Calculations on a Pt2Mo-type MoNi₂(110) slab with DFT-r2SCAN (remark: on (110), N next to Mo, H to Mo and Ni) yield an activation barrier E_a for NH₃(ads) dissociation calculated with the r2SCAN functional of 1.05 eV, an adsorption energy ΔE_ads of NH₃ dissociated into neighboring fragments, calculated with r2SCAN of -1.20 eV and a r2SCAN transition-state energy for NH₃ dissociation of -0.177 eV.
With DFT-r2SCAN, we obtain for a CrSi2-type HfSn₂(112̄1) slab (remark: on (11−21), next to Hf) an activation barrier E_a for NH₃(ads) dissociation calculated with the r2SCAN functional of 1.10 eV, an adsorption energy ΔE_ads of NH₃ dissociated into neighboring fragments, calculated with r2SCAN of -1.44 eV and a r2SCAN transition-state energy for NH₃ dissociation of -0.268 eV.
With DFT-r2SCAN, we obtain for a Ba₃ZnIn(010) slab [Cmcm, no. 63] (remark: on (010), N next to Ba, H to Ba and In) an activation barrier E_a for NH₃(ads) dissociation calculated with the r2SCAN functional of 0.87 eV, a r²SCAN barrier height E_b for dissociative chemisorption of gaseous NH₃ of 0.36 eV, an adsorption energy ΔE_ads of NH₃ dissociated into neighboring fragments, calculated with r2SCAN of -1.10 eV and a r2SCAN transition-state energy for NH₃ dissociation of 0.363 eV.
Calculations on the (10-10) surface of Sc6CoBi2 [P-62m] with DFT-r2SCAN (remark: on (10−10), next to Sc) yield an activation barrier E_a for NH₃(ads) dissociation calculated with the r2SCAN functional of 0.58 eV, an adsorption energy ΔE_ads of NH₃ dissociated into neighboring fragments, calculated with r2SCAN of -2.97 eV and a r2SCAN transition-state energy for NH₃ dissociation of -0.401 eV.
Calculations on a Li₂LaGe₂(112) slab [I4/mmm, no. 139] with DFT-r2SCAN (remark: on (112), N next to La and Li, H to Ge and La) yield an activation barrier E_a for NH₃(ads) dissociation calculated with the r2SCAN functional of 0.59 eV, a r2SCAN transition-state energy for NH₃ dissociation of -0.191 eV and an adsorption energy ΔE_ads of NH₃ dissociated into neighboring fragments, calculated with r2SCAN of -1.08 eV.
Calculations on a LaMgNi₂Sn₂(011̄2) slab [P3̄m1, no. 164] with DFT-r2SCAN (remark: on (01−12), nearest to La and Ni) yield an activation barrier E_a for NH₃(ads) dissociation calculated with the r2SCAN functional of 0.57 eV and a r2SCAN transition-state energy for NH₃ dissociation of -0.37 eV.
With DFT-r2SCAN, we obtain for the (100) surface of Co3ZnC [Pm-3m] (remark: on the CoZn side of (100), next to Co) an activation barrier E_a for NH₃(ads) dissociation calculated with the r2SCAN functional of 1.36 eV, a r²SCAN barrier height E_b for dissociative chemisorption of gaseous NH₃ of 0.29 eV and a r2SCAN transition-state energy for NH₃ dissociation of 0.293 eV.
With DFT-r2SCAN, we obtain for a CoAsP(100) slab [P2₁/c, no. 14] (remark: on (100), N next to As, H to Co) an activation barrier E_a for NH₃(ads) dissociation calculated with the r2SCAN functional of 1.50 eV, a r²SCAN barrier height E_b for dissociative chemisorption of gaseous NH₃ of 0.67 eV, an adsorption energy ΔE_ads of NH₃ dissociated into neighboring fragments, calculated with r2SCAN of 0.08 eV and a r2SCAN transition-state energy for NH₃ dissociation of 0.668 eV.